crystal, symmetry, case, functional, remark, "strain derivative of the defect formation energy, dE_f/dε, for biaxial tension in the (001) plane, q = +2, E_F at the VBM [meV/%]", "dE^f/dε under [100] uniaxial tension, charge state +2, E_F = E_V [meV/%]"
InGaZnO4, "P2/m, No. 10", "Hf_In–O_i pair, cation-ordered structure, lowest-energy configuration for each charge state", DD-r2SCAN, the supercell may bias an open shell's anisotropy; not checked against measurements, 126, -18